First-principles data

PBEsol predicts that a neutral Cu antisite on the Sc site in Al2Cu4ScZn in P4/mmm, no. 123 (32-atom cell) has an electronic density of states near the Fermi level (within about 0.4 eV) of 0.357 states/eV per atom. r2SCAN predicts that an In dopant on a Zn site (next to 12 Zn) in TaZn7 in Fm-3m, no. 225 (1 in 28) has an energy of substitution of 0.32 eV. vdW-DF2 predicts that AgAu5Pd2 in Pbam, no. 55 has an electronic density of states near the Fermi level (within about 0.4 eV) of 0.386 states/eV per atom. TASK gives AlMnPtTi in F-43m, no. 216 a hole eff. mass (directional harmonic avg.) of 0.459 mₑ. r2SCAN gives the (11-20) surface plane of CNNb2 in P3m1, no. 156 (7.7 Å film) an electronic density of states near the Fermi level (within about 0.2 eV) of 0.448 states/eV per atom. HSE06 gives the (010) surface of Hg3Se2Te in Cc (20.0 Å film) a calculated energy band gap of 0.51 eV. PBEsol predicts that Ir2O8RuTi in Imm2, no. 44 has a bulk modulus B of 277 GPa. r2SCAN gives a Zr dopant on a Ti site (site 1 of 2) in C4HfSiTi2 in P3m1, no. 156 (1 in 8) an energy of substitution of 0.21 eV. r2SCAN predicts that the (100) surface plane of Ba2IrO3 in Immm, no. 71 (7.7 Å film) has a vacuum work function of 3.02 eV. PET-MAD-S 1.6 (machine-learned potential) predicts that N2S2Sr5 in C2/m, no. 12 has a bulk modulus B of 53 GPa. PBEsol gives In substituting for Al (next to 4 Al, 2 Nb and 6 Ti) in Ti2NbAl3 in Cmmm (1 in 18) an energy of substitution of 0.53 eV. r2SCAN predicts that the (110) surface plane of H6PtRb2 in Fm-3m, no. 225 (8.9 Å film) has a VBM depth below vacuum of 5.78 eV. LDA predicts that the (110) surface plane of Cr2MoW3 in P4/mmm, no. 123 (6.5 Å film) has an electronic density of states near the Fermi level (within about 0.2 eV) of 1.009 states/eV per atom. r2SCAN predicts that Fe substituting for Hg in Cu2HgSiSe4 in Pmn21 (1 in 4) has a net spin magnetic moment per cell of 4 Bohr magnetons and a largest atomic spin magnetic moment of 3.384 Bohr magnetons. r2SCAN predicts that a slab cut parallel to the (001) plane of AsFe (about 9 Å thick, with P for the outermost As) has a net magnetization of 0.86 μB per atom. LDA gives AgAlCr4S8 in F-43m, no. 216 (remark: not the ground state; doubtful: the moment doesn't fit the electron count, so bands are partly filled on this k-mesh) a calculated energy gap between occupied and unoccupied states of 0.000 eV. LDA predicts that a Bi dopant on a Nb site in ilmenite LiNbO3 (1 in 8) (remark: doubtful: it includes the strain energy of another functional's geometry) has an energy of substitution of 8.18 eV. r2SCAN+SOC predicts that the (010) surface of Ba5Ca in Amm2 (6.4 Å film) (remark: doubtful: the cells may differ in a second way, such as a distortion that only some of them made, so their differences needn't come from the stated change) has an electronic density of states near the Fermi level (within about 0.2 eV) of 1.706 states/eV per atom. LDA gives the (110) surface plane of Au4Cu5Pt in P4/mmm, no. 123 (7.9 Å film) (remark: doubtful: it includes the strain energy of another functional's geometry) a specific surface energy of 2.08 J/m^2. r2SCAN predicts that a Fe dopant on a vanadium site (site 2 of 4) in Nb3V8Zr in P3m1, no. 156 (1 in 24) has an a-axis lattice constant of 5.144 angstrom, a cell length c of 8.011 angstrom, a ⟨d⟩ from the doped site to its 6 NNs of 2.479 angstrom and a lattice volume change on a per-atom basis of -0.602 %. HSE06 gives O substituting for N (site 6 of 7) in HfZr5TiN7 in Cm (1 in 21) an electronic density of states near the Fermi level (within about 0.4 eV) of 0.291 states/eV per atom. PBEsol predicts that the (010) surface plane of BiCa2MnO6 in C2/m, no. 12 (8.3 Å film) (remark: not the ground state) has a vacuum work function of 4.81 eV. r2SCAN predicts that the (111) surface plane of Ag3Te in Pm-3m, no. 221 (9.8 Å film) has a calculated energy band gap of 0.00 eV. DD-PBE0 predicts that a Bi dopant on a Se site (site 1 of 3) in Cd3Mg2Se5 in I-4m2, no. 119 (1 in 25) has a calculated energy gap between occupied and unoccupied states of 0.917 eV, a net spin magnetic moment per cell of 1 Bohr magnetons and a largest atomic spin magnetic moment of 0.285 Bohr magnetons. LDA predicts that a Sn dopant on a Sb site (site 1 of 2) in Sb3Sc4Se in Cmmm, no. 65 (1 in 12) (remark: doubtful: it includes the strain energy of another functional's geometry) has an energy of substitution of 0.88 eV. HSE06 gives the (010) surface plane of GeNb2Ni2Si in Pmc2_1, no. 26 (14.2 Å film) (remark: doubtful: it includes the strain energy of another functional's geometry) a specific surface energy of 2.61 J/m^2. PBEsol gives neutral N at an interstitial site in Ga12PdY4 in Im-3m, no. 229 (34-atom cell, from the pure elements) (remark: doubtful) an E_form of 0.60 eV. r2SCAN gives the (100) surface plane of As2BaCaCd in Cmc2_1, no. 36 (8.8 Å film) an EA of 2.80 eV. HSE06 gives the (010) surface plane of Au2La3Si4 in C2/m, no. 12 (8.5 Å film) (remark: doubtful: it includes the strain energy of another functional's geometry) a specific surface energy of 1.20 J/m^2. r2SCAN+rVV10 predicts that the (111) surface plane of NNi8 in Fm-3m, no. 225 (4.1 Å film) has an electronic density of states near the Fermi level (within about 0.2 eV) of 1.199 states/eV per atom. r2SCAN predicts that a Fe dopant on a Sn site in SnTi2 in P6_3/mmc, no. 194 (1 in 12) has an electronic density of states near the Fermi level (within about 0.4 eV) of 0.923 states/eV per atom. r2SCAN+rVV10 gives a 2D sheet of NiPSe3 in C2/m, no. 12 (1 layer) (remark: not the ground state) a calculated energy band gap of 0.56 eV. Experiment gives bulk NiPSe3 (C2/m) an optical gap of 1.2 eV.